Cd4HgTe5 (100) surface (Imm2), 9.2 Å thick by DFT-r2SCAN → ionization potential 5.44 eV
zinc-blende HgTe (110) surface, 9.2 Å thick by DFT-r2SCAN → ionization potential 5.13 eV [experiment: HgTe (F-43m): ionisation energy = 5.5 eV (photoelectric threshold)]
zinc-blende AlP (110) surface (F-43m), 7.7 Å thick by DFT-HSE06 → ionization potential 6.27 eV
V2ClF2Br3, isolated sheet by r2SCAN+rVV10 (remark: doubtful) → ionization potential 6.60 eV
InGaNAs (R3m), (11-20) surface, 3.6 Å film by DFT-PBEsol → ionization potential 5.14 eV
Ca3BN3 (P4/mmm), (110) surface, 7.5 Å film by HSE06@PBE → ionization potential 3.59 eV
BaTeS2 (100) surface (P-421m), 7.2 Å thick by DFT-r2SCAN → ionization potential 5.69 eV
Ga4AlAs5 (11-20) surface (Cm), 8.1 Å thick by MS2 → ionization potential 5.26 eV
tetragonal WO3 (100) surface (P4/ncc), 10.5 Å thick by r2SCAN+rVV10 → ionization potential 8.96 eV
In4AlAs2Sb3 (11-20) surface (R3m), 4.5 Å thick by DFT-PBE → ionization potential 4.99 eV
In3GaTe4 (100) surface (I-42m), 4.1 Å thick by DFT (LDA) → ionization potential 4.99 eV
InGaAlAs3 (100) surface (Imm2), 4.1 Å thick by HSE06@PBE → ionization potential 5.53 eV
In5As4Sb (100) surface (I-4m2), 6.6 Å thick by DFT-PBEsol → ionization potential 4.71 eV
YAlO3, (11-20)-cut slab, film thickness ~8 Å, plane indexed on the ordered lattice by HSE06@PBE → ionization potential 7.74 eV
hexagonal BaCl2 (10-10) surface, 20.7 Å thick by DFT-PBEsol → ionization potential 6.85 eV
MgZnSe2 (10-10) surface (P63mc), 7.2 Å thick by DFT (LDA) → ionization potential 6.22 eV
AlInGa4As6 (010) surface (Cm), 18.2 Å thick by DFT (LDA) → ionization potential 5.10 eV
Al6As4SbP (010) surface (Cm), 12.3 Å thick by PBEsol+D3(BJ) → ionization potential 5.21 eV
InGaSe2 (P63mc), isolated sheet, 2 ML by HSE06@PBE (remark: doubtful) → ionization potential 6.11 eV
Na2ReI6 (R-3), isolated sheet, number of layers: 1 by DFT-PBE → ionization potential 6.08 eV
GaS, sheet by DFT-HSE06 → ionization potential 6.72 eV
LiP5 (Pna21), (100) surface, 15.8 Å film by DFT-PBE (remark: doubtful: the cells may differ in a second way, such as a distortion that only some of them made, so their differences needn't come from the stated change) → ionization potential 4.55 eV
corundum-type In2O3 (0001) surface (R-3c), 4.9 Å thick by DFT-PBEsol → ionization potential 5.67 eV [experiment: In2O3 (Ia-3): ionisation energy = 8.15 eV]
Mo4Se5S3 (Cm), isolated sheet, number of layers: 1 by r2SCAN+D3(BJ) (remark: doubtful) → ionization potential 5.64 eV
c-Si (001) surface, 4.1 Å film with H-terminated surfaces by DFT-PBE → ionization potential 5.66 eV
HgZnS2 (11-20) surface (R3m), 4.0 Å thick by DFT-PBE → ionization potential 5.81 eV
HfNCl (Pmmn), sheet, 1 layer by optB88-vdW → ionization potential 6.68 eV
wurtzite ZnSe (10-10) surface, 10.3 Å thick by DFT-PBEsol → ionization potential 5.65 eV [experiment: ZnSe (F-43m): ionisation energy = 6.7 eV (sum of band gap and electron affinity)]
hexagonal La2O3 (P-3m1), (0001) surface, 6.2 Å film by vdW-DF2 → ionization potential 5.90 eV
zinc-blende GaN (F-43m), (110) surface, 9.5 Å film by PW91 → ionization potential 5.84 eV [experiment: GaN (P63mc): ionisation energy = 7.5 eV (p-type; sum of electron affinity and band gap)]
WMoO6 (Pmc21), isolated sheet, 2 ML by DFT-r2SCAN (remark: doubtful) → ionization potential 7.98 eV
wurtzite MgTe (10-10) surface (P63mc), 12.0 Å thick by WC → ionization potential 5.83 eV